Measurements on Zn2SiO4 (phase not stated) at ambient pressure find a size of the birefringence of 0.009 (at 589 nm, biaxial form). Measurements on Zn2SiO4 (willemite, R-3) at ambient pressure find a refractive index of 1.691 (at 589 nm).
Q: What does r2SCAN give for tetragonal zinc silicate (#122) (at 6 GPa)?
A: The lowest Γ-point phonon frequency excluding acoustic modes (imaginary reported as negative) is 91.06 cm⁻¹, the average high-frequency dielectric constant is 3.211, the n$_{avg}$ (long-wavelength limit, mean over directions) is 1.792 and the n$_{e}$ − n$_{o}$ is -0.021.

Task: estimate the HSE06 result for hexagonal La$_{2}$P$_{2}$PdPt (#187) (+2% biaxial strain in the (0001) plane).
Answer: calculated energy band gap 0.00 eV

Task: estimate the CHGNet 0.3.0 (machine-learned potential) result for trigonal Al$_{2}$Fe$_{7}$ (#164) (remark: without LO-TO splitting).
Answer: maximum zone-center phonon frequency (no LO-TO splitting) 299 cm⁻¹

Task: estimate the HSE06 result for CuInSnSe4 (I-4).
Answer: calculated smallest direct gap 1.458 eV

Task: estimate the MACE-MPA-0 (machine-learned potential) result for cubic Ba$_{2}$LiNbO$_{6}$ (#225).
Answer: B$_{0}$ 78 GPa

Task: estimate the HISS result for orthorhombic Al$_{3}$AsGaPSb$_{2}$ (#38).
Answer: calculated smallest direct gap 1.317 eV

Q: What does AFQMC give for tetragonal Ba$_{2}$BeN$_{2}$ (#139)?
A: The cohesion energy is 4.216 eV atom⁻¹.

Task: estimate the PBEsol result for monoclinic CdS$_{2}$Te$_{3}$Zn$_{4}$ (#8) (remark: doubtful).
Answer: static dielectric constant ε$_{0}$ 11.2

Task: estimate the PBEsol result for hexagonal cadmium selenide (-1.5% biaxial strain in the (0001) plane).
Answer: E$_{strain}$ 3.604 meV atom⁻¹ and half-trace of the in-plane stress tensor (compression negative) -1.299 GPa

Q: What does rev-vdW-DF2 give for 2H-WS2 (P63/mmc) (+3% uniaxial strain along [11-20], other dimensions held)?
A: The E$_{strain}$ is 10.98 meV atom⁻¹ and the uniaxial stress σ (positive in tension) is 6.458 GPa.

Task: estimate the OFR2 result for WN (Pm-3m) (-2% biaxial strain in the (001) plane).
Answer: D(E) averaged from about 0.2 eV below to about 0.2 eV above E$_{F}$ 0.278 states/eV per atom, E$_{strain}$ 28.89 meV atom⁻¹ and half-trace of the in-plane stress tensor (compression negative) -20.81 GPa

Q: What does GAM give for cubic LiRh$_{2}$Sn (#225)?
A: The lowest Γ-point phonon frequency excluding acoustic modes (imaginary reported as negative) is 186.9 cm⁻¹.

Task: estimate the BLYP result for cubic MgOSr$_{3}$ (#221).
Answer: D(E) averaged from about 0.2 eV below to about 0.2 eV above E$_{F}$ 0.771 states/eV per atom

Q: What does mBEEF give for tetragonal AlGaSb$_{2}$ (#122)?
A: The formation enthalpy is -0.24 eV atom⁻¹.

Task: estimate the PET-OMat-S (machine-learned potential) result for Ag5Cu3 (P4/mmm) (-1.5% uniaxial strain along [110]).
Answer: volume 15.5 Å³ per atom

Q: What does r2SCAN give for monoclinic As$_{3}$Ga$_{3}$InSb (#6)?
A: The lattice parameter along the a axis is 6.858 Å, the unit-cell edge length b is 4.149 Å, the lattice constant c is 7.196 Å, the theoretical density is 5.437 g/cm³, the average nearest-neighbour interatomic distance is 2.496 Å and the ∠(a, c) of the conventional cell is 90.04 degrees.